formula	space group	system	theory	shortest Ru–As bond length, q = +1 [Å]	off-centre displacement of the Ru atom at charge +1 [Å]	shortest Ru–As bond length, q = 0 [Å]	off-centre displacement of the Ru atom at charge 0 [Å]	shortest Ru–As bond length, q = -1 [Å]	off-centre displacement of the Ru atom at charge -1 [Å]
Ga7AlAs8	F-43m	Ru on Ga's site, an ordered alloy, on the 4a site with 4 As neighbours at a mean 2.46 Å	HSE06	2.37	0.05	2.37	0.03	2.35	0.20